Calculations on the gas-phase reaction HfCl(OH)3 → HfCl(OH)2 + OH with ωB97M-V//PBE0-D3(BJ) (remark: not checked against measurements) yield a ΔH_diss(298 K) of the bond of 544.6 kJ mol⁻¹, a ΔG_rxn at 298 K and 1 bar of 500 kJ mol⁻¹, a ΔG_rxn at 500 K and 1 bar of 471 kJ mol⁻¹ and a ΔG_rxn at 700 K and 1 bar of 443 kJ mol⁻¹.

Calculations on gaseous BMe3(PH3) (name: trimethyl(phosphine)boron) with binary-encounter-Bethe (BEB) theory on Hartree-Fock orbitals with an ωB97M-V threshold (remark: not checked against measurements) yield a total electron impact ionisation cross-section at 10 eV of 0.0227 Å², a total electron impact ionisation cross-section at 12 eV of 0.562 Å², a total electron impact ionisation cross-section at 15 eV of 2.02 Å², a total electron impact ionisation cross-section at 20 eV of 5.84 Å², a total electron impact ionisation cross-section at 30 eV of 11.1 Å² and a total electron impact ionisation cross-section at 50 eV of 15.2 Å².

With LC-ωPBE-D3(BJ)/SMD//B3LYP-D4, we obtain for the process H₂O₂ + V(O)(OH)₂(OV(O)(OH)₂) → V(O)(OH)₃ + V(O)(OH)₂(OOH) in the aqueous phase (non-ionized species at 1 mol·L⁻¹ in pure water, solvent not modeled explicitly) (remark: checked against only a few measurements) a reaction Gibbs energy Δ_rG at 25 °C of 10.3 kJ mol⁻¹.

Calculations on the gas-phase ion-pair formation e⁻ + Cu(OMe) → Cu⁻ + OCH3⁺ (rearranged) + e⁻ with B2GP-PLYP-D3(BJ)//ωB97X-D3(BJ) (remark: not checked against measurements) yield a thermodynamic threshold (T = 0 K) of 8.61 eV.

Calculations on planar-constrained hexagonal h-AlN with 8.33% of the cations replaced by La (no applied stress, one SQS realization with cell contents Al₄₄La₄N₄₈) with r2SCAN+rVV10 yield an average Bader charge of Al of 2.51 e, an average Bader charge of La of 1.78 e and an average Bader charge of N of -2.45 e.

Calculations on a (111)-oriented surface of NiSi (nickel monosilicide) (space group Pnma, No. 62) (outer planes as cut: Ni/Ni/Si/Ni at depths of 0.0/0.3/1.0/1.2 Å, axes: 5.2 × 3.4 × 5.6 Å) with rev-vdW-DF2 (remark: not checked against measurements) yield a vacuum work function of 4.70 eV. Experimentally, NiSi (Pnma) has a work function of 4.84 eV.

With DD-r2SCAN, we obtain for a substitutional fluorine impurity at the oxygen site (F_O) in HfZrO₄ (HZO) (space group Pc, No. 7) (ordered alloy, lowest-energy configuration for each charge state) (remark: the supercell may bias an open shell's anisotropy; not checked against measurements) a dE_f/dε for biaxial strain in the (001) plane, tension positive, q = 0 of -29 meV/% and a strain derivative of the defect formation energy under uniaxial tension along [100], charge state 0 of 7 meV/%.

With r2SCAN, we obtain for HfO₂ (hafnium oxide) (space group P2₁/c, No. 14) (monoclinic baddeleyite phase, a < b < c, β = 100°, sheared on the (101) plane in the [010] direction, other stresses relaxed to zero) a strain along the plane normal under 1.4% shear of 0.0 %, a strain along the plane normal under 3.5% shear of 0.1 %, a strain along the plane normal under 7% shear of 0.4 %, a strain along the plane normal under 10.5% shear of 0.8 %, a strain along the plane normal under 14% shear of 1.6 % and a strain along the plane normal under 15.8% shear of 2.3 %.

With HSE06, we obtain for V_C near SiO₂/4H-SiC on the polar (0001) and (000-1) faces (site bound to 4 Si in 4H-SiC, 6.4 Å from interface 1, where its (0001) silicon face meets SiO₂) (remark: one site in one model; this method missed its lab check) an isotropic part of the 29Si hyperfine tensor at the atom with the largest spin, charge state +1 of -159.5 MHz.

Calculations on the growth-type intrinsic stacking fault (I1) on (0001) in Ti (titanium) (space group P6₃/mmc, No. 194) (3% compressive strain normal to the plane, including the work done against the constant normal stress) with LDA on r2SCAN geometries (remark: not checked against measurements) yield a fault energy per unit area of 213 mJ/m².

With PBEsol, we obtain for Cu₂GeS₃ (copper germanium sulfide) (space group Imm2, No. 44) (geometry optimized at the r²SCAN level, axis convention a < c < b) (remark: its Fermi surface is small, so slight doping could change this greatly; it has a gap, or nearly one, in some functional, so may be no metal) a ballistic-limit conductance per cross-sectional area, current crossing the (001) plane of 0.0288 ×10¹⁵ S/m², a ballistic-limit conductance per cross-sectional area, current crossing the (100) plane of 0.0594 ×10¹⁵ S/m², a ballistic-limit conductance per cross-sectional area, current crossing the (010) plane of 0.0196 ×10¹⁵ S/m², a ballistic-limit conductance per cross-sectional area, current crossing the (110) plane of 0.0570 ×10¹⁵ S/m², a ballistic-limit conductance per cross-sectional area, current crossing the (101) plane of 0.0513 ×10¹⁵ S/m² and a ballistic-limit conductance per cross-sectional area, current crossing the (011) plane of 0.0279 ×10¹⁵ S/m².

With HSE06 + one-dimensional multiphonon theory, we obtain for Au on Si's site in β-Si3N4 (space group P63/m) (net spin 0 μB at charge -1 and 1 μB at charge -2, in a metastable form at charge -2) (remark: the spin is unsure; from an extrapolated curve; other routes probably dominate; such values missed their lab check badly, and real capture can be far faster) a hole capture cross-section σ_p at 300 K via direct multiphonon emission, defect charge q = -2 before capture of 1.9e-21 cm², a hole capture cross-section σ_p at 150 K via direct multiphonon emission, defect charge q = -2 before capture of 1.2e-21 cm², a hole capture cross-section σ_p at 450 K via direct multiphonon emission, defect charge q = -2 before capture of 5.6e-21 cm², a hole trapping coefficient at 300 K via direct multiphonon emission, trap charge state -2 prior to capture of 2.2e-14 cm³/s and an E_a of the hole-capture cross-section σ_p(T) around 300 K (initial charge state q = -2) of 0.05 eV.